compound & symmetry & method & result \\
\hline
La$_{4}$IrSn & C2/c & r²SCAN & interband ε2 (0.5 eV) 56; interband ε2 (0.75 eV) 47; interband ε2 (1 eV) 35; interband ε2 (1.25 eV) 28; interband ε2 (1.5 eV) 22; interband ε2 (2 eV) 21 \\
Mg$_{6}$Ga$_{12}$Sn & R$\bar{3}$ & r²SCAN & interband ε2 (3 eV) 12; interband ε2 (5 eV) 2.7 \\
Na2TeCl6 & R-3 & r²SCAN+rVV10 & electron density of states mass 9.8 m_e; effective density of conduction states at 300 K 7.8e+20 per cm³; distance to the next conduction band 0.05 eV; hole mass 10 m_e; hole density of states mass 9.4 m_e; effective density of valence states at 300 K 7.3e+20 per cm³ \\
BaZrSe3 & Pnma & r²SCAN+rVV10 & elastic constant (C44) 33.5 GPa; elastic constant (C55) 28.4 GPa; elastic constant (C66) 42.1 GPa \\
MnCo$_{2}$CuN & P4/mmm & r²SCAN & field gradient Vzz (Mn) -6.54 ×10²¹ V/m²; field gradient's asymmetry (Mn) 0.00; quadrupole coupling size (Mn) 52.2 MHz; highest NQR line (Mn) 15.7 MHz; field gradient Vzz (Co) -5.03 ×10²¹ V/m²; field gradient's asymmetry (Co) 0.69 \\
Sc$_{2}$ZrZn$_{9}$ & R$\bar{3}$m & r²SCAN & nearest neighbours (Zn–Zn) 2.54 Å; nearest neighbours (Sc–Zn) 2.94 Å; nearest neighbours (Zr–Zn) 3.00 Å \\
MgAl & Pmma & r²SCAN & resistivity times mean free path along worst axis 9.47 ×10⁻¹⁶ Ω m² \\
Nb5AlSb2 & I4/mcm & r²SCAN & volume 18.4 Å³/atom \\
NiSbAsO$_{6}$ & P$\bar{3}$1c & r²SCAN+U & bulk over shear modulus 1.94; longitudinal sound speed 6.65 km/s; transverse sound speed 3.68 km/s; mean sound speed 4.10 km/s; Debye temperature 556 K; minimum lattice thermal conductivity 1.6 W/(m K) \\
Ti$_{4}$SnSb & I4mm & r²SCAN & largest spin moment within a sphere 0.68 μB \\
Mg$_{8}$Ag$_{2}$In & C2/m & r²SCAN & absorption of a small sphere in water (400 to 700 nm) 8.2 μm²/μm³; absorption of a small sphere in water (700 to 1350 nm) 2.0 μm²/μm³ \\
MgInGaTe$_{4}$ & I$\bar{4}$ & r²SCAN+rVV10 & elastic constant (C16) 1.4 GPa \\